compound; system; functional; remark; calculated mean energy of the 2nd-lowest spin-minority impurity band within the band gap above the VB edge [eV]; calculated bottom of the second-lowest minority-spin impurity band in the gap above the valence band edge [eV]; calculated E_max of the second-lowest minority-spin gap-state band above the VB edge [eV]; occupation of the second-lowest minority-spin in-gap impurity band [%]; on-site Cd weight of the second-lowest spin-minority impurity band within the band gap [%]; weight of the second-lowest minority-spin in-gap impurity band on the atoms neighboring Cd [%]
3C-SiC:Cd (F-43m, 1.56% of Si sites, [Cd] = 7.6×10²⁰ cm⁻³); periodic array of neutral dopants, at the undoped r2SCAN lattice, no spin-orbit coupling; TASK on r²SCAN geometries; "not checked against measurements; the valence band edge is ill-defined"; 0.74; 0.64; 0.84; 4; 18; 38